Relaxed structures from a DFT study of La on Al's site next to interstitial Cu in Al2O3 (R-3c)

They can include metastable forms and reference structures, such as a clean host or a free molecule. Learned potentials proposed many of the starting structures, and made any amorphous part.

A periodic cell (Al75CuLaO114, charge +1), relaxed in HSE06:
191
Lattice="4.7529 10.9763 -4.3267 7.1293 -9.6043 -4.3267 -11.8822 -1.372 -4.3267" pbc="T T T"
O -0.736 -1.505 -11.901
O 1.66 -0.042 -11.871
O -0.99 1.319 -11.911
Al -0.01 -0.026 -11.064
Al 0.008 -2.753 -10.579
Al -2.39 1.367 -10.586
Al 2.352 1.282 -10.545
O -3.842 -4.069 -9.789
O 0.942 -4.112 -9.74
O 3.108 -2.851 -9.729
O -1.652 -2.841 -9.74
O 0.715 -1.284 -9.722
O 5.482 -1.262 -9.735
O -4.031 -1.248 -9.747
O -1.467 -0.002 -9.745
O 3.304 -0.027 -9.715
O 0.702 1.218 -9.717
O -4.031 1.265 -9.748
O 5.489 1.25 -9.74
O 3.131 2.761 -9.727
O -1.663 2.854 -9.74
O -3.835 4.117 -9.735
O 0.825 4.141 -9.727
O -1.677 5.385 -9.715
O -1.652 -5.422 -9.603
Al 0.127 -5.486 -8.888
Al -4.819 -5.378 -8.888
Al 2.364 -1.381 -8.883
Al 7.127 -1.368 -8.905
Al -2.39 -1.325 -8.899
Al -4.749 2.744 -8.904
Al -0.033 2.73 -8.9
Al 4.781 2.724 -8.9
Al -2.379 6.876 -8.883
Al 2.376 4.117 -8.79
Al -4.88 -8.295 -8.435
Al 2.435 -4.077 -8.408
Al -2.368 -3.975 -8.435
Al -4.755 0.004 -8.424
Al -0.007 -0.009 -8.414
Al 4.75 -0.008 -8.407
Al 9.503 -0.003 -8.424
Al -2.383 4.123 -8.407
Al -4.75 8.163 -8.408
O -0.94 -9.601 -7.565
O -3.354 -8.745 -7.585
O -0.255 -6.763 -7.585
O -5.47 -6.734 -7.565
O -3.521 -5.07 -7.585
O -0.721 -4.244 -7.565
O 4.069 -4.214 -7.577
O 1.654 -2.627 -7.566
O 6.398 -2.621 -7.579
O -3.116 -2.546 -7.584
O -5.69 -1.354 -7.574
O -0.923 -1.372 -7.575
O 3.828 -1.373 -7.563
O 8.579 -1.363 -7.595
O -3.109 -0.084 -7.586
O 1.642 -0.131 -7.567
O 6.397 -0.11 -7.577
O -5.471 1.484 -7.595
O -0.75 1.475 -7.571
O 8.756 1.467 -7.586
O -3.295 2.748 -7.577
O 1.425 2.657 -7.628
O 6.227 2.731 -7.571
O -5.47 4.002 -7.579
O 4.115 4.023 -7.628
O 8.779 4.004 -7.575
O -3.104 5.603 -7.563
O 1.587 5.67 -7.628
O -5.685 6.815 -7.577
O -0.936 6.876 -7.567
O -3.104 8.114 -7.566
O 1.582 -5.4 -7.544
O -5.62 -4.16 -7.544
O 4.034 1.481 -7.544
O -0.735 3.999 -7.544
O -7.873 5.579 -7.538
La -2.377 -6.86 -7.403
Al -7.136 -6.86 -6.728
Al 2.403 -6.855 -6.738
Al -4.771 -2.722 -6.738
Al 0.002 -2.738 -6.728
Al 4.76 -2.73 -6.726
Al 9.478 -2.709 -6.735
Al 2.375 1.322 -6.738
Al -7.086 1.379 -6.735
Al -2.386 1.371 -6.737
Al 7.135 1.366 -6.737
Al -4.745 5.475 -6.726
Al -0.044 5.515 -6.738
Al 4.797 5.513 -6.738
Al -2.374 9.6 -6.728
Cu 2.376 4.117 -6.614
Al 2.387 -9.612 -6.259
Al 4.757 -5.476 -6.252
Al -7.142 -1.374 -6.252
Al -2.375 -1.358 -6.259
Al 7.11 -1.343 -6.27
Al -4.72 2.747 -6.27
Al -0.036 2.716 -6.25
Al 4.795 2.728 -6.25
Al 2.369 6.906 -6.25
Al 0.09 -5.463 -6.218
Al -4.82 -5.421 -6.218
Al 2.374 -1.382 -6.245
Al -9.506 2.745 -6.193
Al -2.385 6.868 -6.245
Al 7.139 6.864 -6.245
O -6.357 2.618 -5.462
O 3.111 -8.128 -5.419
O 0.97 -6.86 -5.39
O 5.663 -6.869 -5.414
O 3.13 -5.598 -5.395
O -1.581 -5.528 -5.4
O -8.777 -4.01 -5.402
O -4.051 -3.961 -5.39
O 0.748 -3.984 -5.388
O 5.466 -3.987 -5.413
O -6.223 -2.721 -5.395
O -1.451 -2.731 -5.414
O 3.291 -2.742 -5.402
O -8.786 -1.504 -5.413
O -4.022 -1.473 -5.419
O 0.728 -1.481 -5.408
O 5.467 -1.468 -5.418
O -6.389 0.108 -5.414
O -1.644 0.115 -5.421
O 3.1 0.114 -5.403
O -3.819 1.371 -5.42
O 0.931 1.381 -5.404
O 5.677 1.369 -5.403
O -1.655 2.632 -5.403
O -4.006 4.232 -5.418
O 5.467 4.234 -5.404
O -1.453 5.491 -5.403
O 0.729 6.736 -5.404
O 5.48 6.745 -5.403
O 3.105 8.35 -5.403
O 0.92 9.599 -5.421
O 7.898 -5.579 -5.276
O -8.624 1.398 -5.276
O 3.144 2.626 -5.337
O 0.701 4.197 -5.337
O 3.283 5.527 -5.337
Al 4.719 -8.266 -4.572
Al -2.374 -4.08 -4.573
Al 2.39 -4.121 -4.556
Al -9.568 -0.111 -4.562
Al -4.707 -0.011 -4.572
Al -0.003 -0.003 -4.578
Al 4.753 0.007 -4.566
Al -2.372 4.113 -4.566
Al 4.746 8.23 -4.566
Al 2.376 4.117 -4.364
Al 2.387 -6.861 -4.088
Al -4.758 -2.733 -4.088
Al 0.009 -2.741 -4.081
Al 4.69 -2.711 -4.081
Al -7.012 1.295 -4.108
Al -2.373 1.372 -4.097
Al 2.376 1.352 -4.071
Al -0.018 5.499 -4.071
Al 4.771 5.499 -4.071
O -0.727 -1.264 -3.25
O 3.991 -1.228 -3.25
O -3.272 -0.009 -3.259
O 1.447 -0.007 -3.252
O -5.401 1.228 -3.258
O -0.733 1.252 -3.269
O 1.669 -5.371 -3.241
O -0.923 -4.106 -3.217
O 3.825 -4.113 -3.239
O 1.651 -2.857 -3.236
O -3.102 -2.832 -3.244
O -5.481 -1.258 -3.249
O 4.014 1.285 -3.211
O 1.659 2.849 -3.18
O -3.081 2.861 -3.247
O -0.895 4.114 -3.211
O 3.832 4.13 -3.18
O 1.636 5.371 -3.18
Al -2.374 -1.363 -2.411
Al 2.36 -1.372 -2.399
Al -0.017 2.703 -2.408
Al -0.015 -0.03 -1.943
O 0.914 -1.39 -1.092
O -1.657 -0.122 -1.093
O 0.692 1.452 -1.136

A periodic cell (Al75CuLaO114, charge +1), relaxed in DD-r2SCAN (32.2% exact exchange):
191
Lattice="4.7188 10.8976 -4.2966 7.0782 -9.5354 -4.2966 -11.797 -1.3622 -4.2966" pbc="T T T"
O -0.731 -1.495 -11.814
O 1.648 -0.046 -11.784
O -0.983 1.308 -11.825
Al -0.01 -0.027 -10.983
Al 0.008 -2.734 -10.502
Al 2.334 1.271 -10.468
Al -2.373 1.357 -10.509
O 0.935 -4.082 -9.668
O -3.816 -4.04 -9.717
O -1.64 -2.821 -9.668
O 3.087 -2.83 -9.658
O 0.71 -1.276 -9.65
O 5.443 -1.255 -9.664
O -4.002 -1.24 -9.675
O -1.457 -0.002 -9.673
O 5.45 1.242 -9.669
O -4.002 1.255 -9.676
O 3.107 2.739 -9.652
O -1.65 2.832 -9.669
O -3.808 4.086 -9.664
O 0.818 4.113 -9.652
O 3.281 -0.028 -9.644
O 0.697 1.208 -9.645
O -1.665 5.346 -9.644
O -1.64 -5.384 -9.534
Al 0.128 -5.446 -8.822
Al -4.785 -5.339 -8.822
Al 2.347 -1.372 -8.817
Al 7.076 -1.359 -8.838
Al -2.373 -1.316 -8.832
Al -4.715 2.724 -8.838
Al -0.031 2.709 -8.833
Al 4.747 2.705 -8.833
Al -2.362 6.826 -8.817
Al 2.359 4.086 -8.716
Al -4.845 -8.238 -8.373
Al -2.352 -3.945 -8.373
Al -4.721 0.003 -8.362
Al -0.007 -0.009 -8.353
Al 9.435 -0.003 -8.362
Al 2.419 -4.048 -8.347
Al 4.716 -0.009 -8.346
Al -2.366 4.093 -8.346
Al -4.715 8.102 -8.347
O 1.419 2.643 -7.573
O 4.079 3.994 -7.573
O 1.579 5.622 -7.573
O -0.932 -9.532 -7.508
O -3.333 -8.688 -7.529
O -5.429 -6.687 -7.508
O -0.247 -6.716 -7.529
O 1.574 -5.361 -7.488
O -3.498 -5.03 -7.529
O -0.717 -4.215 -7.508
O 4.04 -4.184 -7.521
O -5.583 -4.13 -7.488
O 1.642 -2.61 -7.51
O 6.353 -2.604 -7.523
O -3.095 -2.527 -7.528
O -0.915 -1.363 -7.519
O 3.802 -1.363 -7.507
O 8.519 -1.354 -7.539
O -5.648 -1.344 -7.517
O -3.087 -0.083 -7.529
O 1.63 -0.13 -7.511
O 6.351 -0.109 -7.521
O -5.433 1.472 -7.539
O -0.743 1.464 -7.514
O 4.004 1.469 -7.487
O 8.693 1.455 -7.529
O -3.27 2.727 -7.521
O 6.182 2.711 -7.514
O -5.432 3.973 -7.523
O -0.73 3.97 -7.487
O 8.716 3.975 -7.519
O -7.816 5.538 -7.482
O -3.082 5.562 -7.507
O -5.643 6.765 -7.521
O -0.927 6.826 -7.511
O -3.081 8.056 -7.51
La -2.36 -6.811 -7.347
Al -7.084 -6.811 -6.676
Al 2.387 -6.806 -6.686
Al -4.737 -2.703 -6.686
Al 0.003 -2.72 -6.676
Al 4.726 -2.711 -6.675
Al 9.411 -2.691 -6.682
Al 2.357 1.312 -6.688
Al -7.036 1.368 -6.682
Al -2.368 1.36 -6.686
Al 7.084 1.356 -6.686
Al -4.711 5.435 -6.675
Al -0.043 5.475 -6.688
Al 4.763 5.472 -6.688
Al -2.357 9.53 -6.676
Cu 2.359 4.086 -6.553
Al 2.37 -9.544 -6.212
Al -4.786 -5.381 -6.171
Al 0.092 -5.425 -6.171
Al 4.723 -5.437 -6.205
Al -7.091 -1.365 -6.205
Al 2.357 -1.372 -6.198
Al -2.358 -1.349 -6.212
Al 7.059 -1.334 -6.224
Al -4.685 2.726 -6.224
Al -0.037 2.697 -6.204
Al 4.76 2.706 -6.204
Al -2.367 6.817 -6.198
Al 7.088 6.814 -6.198
Al 2.354 6.856 -6.204
Al -9.438 2.724 -6.149
O 3.089 -8.072 -5.377
O 5.622 -6.821 -5.372
O 3.109 -5.558 -5.354
O -1.566 -5.49 -5.356
O -8.713 -3.983 -5.361
O 5.427 -3.96 -5.371
O -6.179 -2.702 -5.354
O -1.441 -2.712 -5.372
O 3.267 -2.723 -5.361
O -8.722 -1.493 -5.371
O -3.993 -1.462 -5.377
O 0.724 -1.47 -5.367
O 5.428 -1.457 -5.377
O -6.342 0.106 -5.372
O -1.631 0.113 -5.379
O 3.078 0.112 -5.362
O -3.792 1.361 -5.379
O 0.924 1.371 -5.364
O 5.636 1.358 -5.362
O -6.31 2.6 -5.421
O -1.642 2.613 -5.362
O -3.976 4.201 -5.377
O 5.428 4.201 -5.364
O -1.442 5.451 -5.362
O 0.725 6.687 -5.364
O 5.442 6.696 -5.362
O 3.084 8.289 -5.362
O 0.913 9.529 -5.379
O 0.964 -6.811 -5.348
O 0.743 -3.956 -5.347
O -4.022 -3.933 -5.348
O 3.121 2.608 -5.296
O 0.698 4.166 -5.296
O 3.258 5.485 -5.296
O 7.841 -5.54 -5.238
O -8.561 1.387 -5.238
Al 4.685 -8.208 -4.536
Al -2.357 -4.053 -4.537
Al 2.373 -4.092 -4.52
Al -9.5 -0.113 -4.526
Al -4.673 -0.012 -4.536
Al -0.002 -0.003 -4.542
Al 4.719 0.006 -4.529
Al -2.354 4.083 -4.529
Al 4.713 8.17 -4.529
Al 2.359 4.086 -4.327
Al 2.371 -6.812 -4.056
Al -4.724 -2.714 -4.056
Al 4.655 -2.692 -4.05
Al -6.96 1.285 -4.076
Al -2.356 1.362 -4.065
Al 0.008 -2.723 -4.05
Al 2.359 1.342 -4.04
Al -0.018 5.459 -4.04
Al 4.736 5.459 -4.04
O 1.656 -5.335 -3.215
O -0.916 -4.078 -3.191
O 3.798 -4.084 -3.213
O -3.08 -2.813 -3.217
O 1.639 -2.837 -3.21
O -5.442 -1.251 -3.222
O -0.722 -1.257 -3.224
O 3.962 -1.22 -3.224
O -3.247 -0.01 -3.233
O 1.438 -0.008 -3.226
O -5.36 1.219 -3.231
O -0.727 1.244 -3.242
O 3.985 1.275 -3.186
O -3.059 2.839 -3.221
O 1.648 2.827 -3.154
O -0.888 4.084 -3.186
O 3.805 4.1 -3.154
O 1.625 5.332 -3.154
Al -2.357 -1.354 -2.389
Al 2.344 -1.363 -2.378
Al -0.016 2.684 -2.386
Al -0.015 -0.031 -1.927
O 0.907 -1.381 -1.081
O -1.644 -0.121 -1.082
O 0.688 1.439 -1.124

A periodic cell (Al75CuLaO114, charge +1), relaxed in r2SCAN:
191
Lattice="4.7594 10.9914 -4.332 7.1392 -9.6175 -4.332 -11.8986 -1.3739 -4.332" pbc="T T T"
O -0.737 -1.508 -11.911
O 1.662 -0.043 -11.881
O -0.99 1.321 -11.921
Al -0.011 -0.027 -11.075
Al 0.008 -2.758 -10.586
Al 2.355 1.283 -10.553
Al -2.393 1.368 -10.593
O -3.848 -4.076 -9.797
O -4.036 -1.251 -9.754
O -1.469 -0.003 -9.753
O -4.035 1.266 -9.755
O 0.943 -4.118 -9.748
O 3.113 -2.855 -9.736
O -1.654 -2.846 -9.748
O 0.716 -1.287 -9.729
O 5.489 -1.265 -9.742
O 3.308 -0.028 -9.723
O 0.704 1.219 -9.724
O 5.497 1.252 -9.748
O 3.137 2.762 -9.732
O -1.665 2.856 -9.748
O -3.84 4.122 -9.742
O 0.824 4.146 -9.732
O -1.678 5.392 -9.723
O -1.653 -5.43 -9.615
Al 0.127 -5.494 -8.898
Al -4.825 -5.387 -8.898
Al 2.367 -1.384 -8.891
Al 7.137 -1.37 -8.912
Al -2.393 -1.328 -8.907
Al -4.755 2.747 -8.912
Al -0.034 2.731 -8.906
Al 4.79 2.726 -8.906
Al -2.382 6.885 -8.891
Al 2.38 4.122 -8.806
Al -4.886 -8.307 -8.44
Al 2.439 -4.084 -8.412
Al -2.371 -3.98 -8.44
Al -4.762 0.004 -8.428
Al -0.007 -0.01 -8.419
Al 4.756 -0.009 -8.412
Al 9.516 -0.004 -8.428
Al -2.386 4.129 -8.412
Al -4.757 8.173 -8.412
O -0.941 -9.614 -7.571
O -3.36 -8.76 -7.591
O -0.253 -6.773 -7.591
O -5.477 -6.744 -7.571
O -3.527 -5.076 -7.591
O -0.723 -4.251 -7.571
O 4.075 -4.22 -7.582
O -3.121 -2.551 -7.589
O 1.656 -2.633 -7.571
O 6.407 -2.626 -7.583
O -5.697 -1.356 -7.579
O -0.923 -1.375 -7.58
O 3.835 -1.376 -7.568
O 8.592 -1.365 -7.6
O -3.114 -0.085 -7.591
O 1.644 -0.133 -7.572
O 6.405 -0.11 -7.582
O -5.479 1.485 -7.6
O -0.753 1.474 -7.576
O 8.769 1.467 -7.591
O 1.422 2.653 -7.628
O 6.239 2.733 -7.576
O -3.298 2.751 -7.582
O -5.478 4.008 -7.583
O 4.13 4.027 -7.628
O 8.791 4.01 -7.58
O -3.109 5.61 -7.568
O 1.586 5.685 -7.628
O -5.692 6.824 -7.582
O -0.937 6.886 -7.572
O -3.109 8.126 -7.571
O 1.586 -5.409 -7.549
O -5.628 -4.166 -7.549
O 4.04 1.481 -7.549
O -0.737 4.004 -7.549
O -7.884 5.585 -7.544
La -2.38 -6.87 -7.414
Al -7.145 -6.87 -6.733
Al 2.408 -6.865 -6.743
Al -4.778 -2.726 -6.743
Al 0.003 -2.743 -6.733
Al 4.767 -2.735 -6.731
Al 9.491 -2.714 -6.741
Al 2.379 1.321 -6.743
Al -7.096 1.381 -6.741
Al -2.39 1.371 -6.742
Al 7.146 1.366 -6.742
Al -4.752 5.482 -6.731
Al -0.045 5.522 -6.743
Al 4.805 5.521 -6.743
Al -2.377 9.612 -6.733
Cu 2.379 4.121 -6.642
Al 2.39 -9.626 -6.261
Al 4.764 -5.484 -6.254
Al -7.152 -1.376 -6.254
Al -2.378 -1.361 -6.261
Al 7.12 -1.346 -6.272
Al -0.036 2.718 -6.252
Al 4.803 2.732 -6.252
Al -4.726 2.75 -6.272
Al 2.371 6.915 -6.252
Al 0.091 -5.472 -6.221
Al -4.826 -5.429 -6.221
Al 2.377 -1.385 -6.247
Al -9.519 2.748 -6.202
Al -2.388 6.877 -6.247
Al 7.15 6.873 -6.247
O -6.365 2.622 -5.465
O 3.116 -8.141 -5.421
O 0.972 -6.87 -5.392
O 5.671 -6.879 -5.416
O 3.136 -5.606 -5.397
O -1.581 -5.534 -5.4
O -8.789 -4.016 -5.404
O -4.056 -3.967 -5.392
O 0.749 -3.991 -5.391
O 5.474 -3.994 -5.416
O -6.233 -2.725 -5.397
O -1.454 -2.735 -5.416
O 3.296 -2.746 -5.404
O -8.797 -1.506 -5.415
O -4.028 -1.475 -5.421
O 0.73 -1.484 -5.41
O 5.475 -1.47 -5.421
O -6.397 0.107 -5.416
O -1.646 0.113 -5.423
O 3.105 0.112 -5.405
O -3.825 1.373 -5.422
O 0.931 1.38 -5.405
O 5.685 1.37 -5.405
O -1.656 2.635 -5.405
O -4.011 4.237 -5.421
O 5.478 4.238 -5.405
O -1.455 5.498 -5.405
O 0.729 6.746 -5.405
O 5.489 6.755 -5.405
O 3.11 8.36 -5.405
O 0.921 9.612 -5.423
O 7.908 -5.586 -5.283
O -8.636 1.398 -5.283
O 3.147 2.631 -5.343
O 0.705 4.203 -5.343
O 3.287 5.531 -5.343
Al 4.726 -8.278 -4.575
Al -2.377 -4.084 -4.574
Al 2.394 -4.128 -4.559
Al -9.581 -0.112 -4.566
Al -4.713 -0.012 -4.575
Al -0.003 -0.004 -4.58
Al 4.76 0.006 -4.568
Al -2.375 4.118 -4.568
Al 4.753 8.241 -4.568
Al 2.379 4.122 -4.375
Al 2.391 -6.871 -4.087
Al -4.765 -2.737 -4.087
Al 0.009 -2.746 -4.08
Al 4.697 -2.715 -4.08
Al -7.021 1.296 -4.108
Al -2.376 1.374 -4.096
Al 2.378 1.353 -4.071
Al -0.018 5.507 -4.071
Al 4.778 5.505 -4.071
O -3.276 -0.009 -3.259
O 1.45 -0.008 -3.251
O -5.408 1.23 -3.257
O -0.734 1.254 -3.268
O 1.672 -5.379 -3.24
O -0.923 -4.112 -3.217
O 3.832 -4.119 -3.239
O 1.653 -2.861 -3.236
O -3.107 -2.833 -3.244
O -5.489 -1.261 -3.248
O -0.728 -1.267 -3.25
O 3.996 -1.231 -3.25
O 4.019 1.286 -3.212
O -3.085 2.864 -3.247
O 1.661 2.853 -3.184
O -0.896 4.119 -3.212
O 3.838 4.134 -3.184
O 1.64 5.378 -3.184
Al -2.377 -1.364 -2.41
Al 2.364 -1.374 -2.399
Al -0.016 2.707 -2.409
Al -0.015 -0.031 -1.94
O 0.915 -1.393 -1.089
O -1.658 -0.122 -1.09
O 0.694 1.453 -1.133
